Computed values

- amorphous ZrO2, reaction Zr-O + NH3 → Zr-NH2 + H-O of one molecule with one Zr-O bond, at one 2.05 Å bond picked as typical, with the attacked Zr bonded to 7 O, and the leaving O to 3 Zr at angles of 98° and 140° to the bond: transition-state theory on r2SCAN+rVV10 (remark: not checked against measurements; a learned potential made the glass; other bonds change too; may be several orders of magnitude too high; the search is unsure in glasses with a metal; includes the molecule's move from another atom, where it may react more easily; the attacked bond doesn't fully break; no tunnelling or back reaction) log10 of the rate constant in s⁻¹ (once the molecule is beside the bond, 25 °C) -4.0
- inward diffusion of B at the Mo(110) surface, 1.8 B atoms/nm², from its most stable site on the surface to that up to 2.15 Å deep: rev-vdW-DF2 + harmonic transition-state theory (remark: not checked against measurements) log10 of the rate constant in s⁻¹ (200 °C) 1.7, log10 of the rate constant in s⁻¹ (300 °C) 3.7, log10 of the rate constant in s⁻¹ (400 °C) 5.0
- outward N diffusion at Ru(10-10), 1.4 N nm⁻², initial state: lowest-energy site 2.15–4.3 Å deep, final state: lowest-energy site ≤ 2.15 Å deep: r2SCAN+rVV10 + harmonic transition-state theory on rescaled rev-vdW-DF2 geometries and vibrations log10 of the rate constant in s⁻¹ (200 °C) -1.1, log10 of the rate constant in s⁻¹ (300 °C) 1.3, log10 of the rate constant in s⁻¹ (400 °C) 3.0
- a-TiO2, reaction Ti-O + H2 → Ti-H + H-O of one molecule with one Ti-O bond, one typical site: 2.22 Å bond, attacked Ti with 6 O neighbors, leaving O with 4 Ti neighbors, angles to the bond 101°, 109° and 141°: transition-state theory on r2SCAN+rVV10 (remark: not checked against measurements; a learned potential made the glass; other bonds change too; may be several orders of magnitude too high; the search is unsure in glasses with a metal; reducing the cations instead may be far more favourable; no tunnelling or back reaction) log10 of the rate constant in s⁻¹ (once the molecule is beside the bond, 25 °C) -17.5